{"compound": "monoclinic Mo2SiGe", "space_group": "P2/m", "method": "PET-OMAD-S (machine-learned potential)", "bulk modulus [GPa]": 186}
{"compound": "trigonal GaAl3N2As2", "space_group": "P3m1", "method": "sX-LDA", "calculated band gap [eV]": 0.00}
{"compound": "Pt4Ag", "space_group": "C2/m", "method": "r2SCAN", "density of states within about 0.4 eV of the Fermi level [states/eV per atom]": 1.132, "highest zone-centre vibration of the computed cell [cm⁻¹]": 214.3}
{"compound": "tetragonal AsTe", "space_group": "I4/mmm", "method": "PET-OMat-S (machine-learned potential)", "remark": "without LO-TO splitting", "highest zone-center phonon [cm-1]": 202}